Calculated properties

Q: What does r2SCAN+rVV10 give for ordered Ta5Te0.5Se1.5 (P4mm)?
A: The shortest Ta–Se bond length is 2.68 Å, the Ta–Ta nearest-neighbor distance is 2.84 Å and the shortest Ta–Te bond length is 2.85 Å.

Task: estimate the r2SCAN+rVV10 result for HgC4N3H5Cl2 (P21/m).
Answer: shortest N–H bond length 1.01 Å, shortest C–H bond length 1.08 Å, shortest C–N bond length 1.33 Å, shortest H–Cl bond length 2.24 Å and shortest Hg–Cl bond length 2.50 Å

Q: What does r2SCAN give for V4Mo2Al3C3 (C2/c)?
A: The shortest V–C bond length is 2.00 Å, the shortest Mo–C bond length is 2.08 Å and the shortest V–Al bond length is 2.74 Å.

Q: What does r2SCAN give for the barium ruthenium gallium boride BaRu2Ga2B (P4/mmm)?
A: The shortest Ru–B bond length is 2.11 Å, the shortest Ru–Ga bond length is 2.55 Å and the shortest Ba–B bond length is 3.05 Å.